Computed values

unsupported 5-cation-layer (111) slab cleaved from ferroelectric o-Hf0.5Zr0.5O2 (Pca21), P ∥ c, alt. Hf/Zr planes, F⁻ ads. on (+) face, O swapped for F on (−) face, 2 each per 45 Å² by r2SCAN+rVV10 (remark: not checked against measurements; it may have no barrier to the lower form; only metastable) → mean bond length of F bound to 2 cations (at the polarization's positive face) 2.16 Å, mean Bader charge of F bound to 2 cations (at the polarization's positive face) -0.78 e, mean bond length of O bound to 3 cations (at the polarization's positive face) 2.16 Å, mean Bader charge of O bound to 3 cations (at the polarization's positive face) -1.33 e, mean bond length of O bound to 4 cations (at the polarization's positive face) 2.18 Å, mean Bader charge of O bound to 4 cations (at the polarization's positive face) -1.33 e
unsupported 8-cation-layer (011) slab cleaved from ferroelectric o-HfO2 (Pca21), top and bottom surfaces each losing 3 O per 37 Å² cell and gaining 2 F per O lost, polar direction c by r2SCAN+rVV10 (remark: not checked against measurements) → mean bond length of F bound to 2 cations (inside the film) 2.13 Å, mean Bader charge of F bound to 2 cations (inside the film) -0.79 e, mean bond length of F bound to 3 cations (inside the film) 2.23 Å, mean Bader charge of F bound to 3 cations (inside the film) -0.81 e